According to HSE06, Al4PN3 [Pm-3m] (remark: doubtful: the cell and its end members may not have kept one structure) has an energy of mixing ΔE_mix (reference states: AlN and AlP, both in space group Fm3̄m) of 597.6 meV per atom.